At the r2SCAN+rVV10 level, the (111) surface of Ir6Al2B (Fm-3m) (13.6 Å film) shows a γ<sub>surf</sub> of 2.74 J m⁻².
At the rVV10 level, the zirconium tin sulfide ZrSnS<sub>4</sub> (P2<sub>1</sub>/m, monoclinic) shows a frequency of the lowest Γ-point optical mode (negative values denote imaginary frequencies) of 42.81 cm⁻¹.
According to PBEsol+DMFT, the molybdenum zinc indium fluoride MoZnInF<sub>6</sub> (P312, trigonal) has a largest lasting magnetic moment of any d shell in the paramagnetic regime of 2.873 μB and a largest instantaneous d-electron local moment of 2.967 μB.
At the HISS level, the point defect Si<sub>As</sub> in Sc<sub>8</sub>CAs<sub>3</sub>S<sub>3</sub> (R-3m, rhombohedral) (1 of 6 replaced) shows a DOS within ~0.4 eV of E<sub>F</sub> of 0.395 states/eV per atom.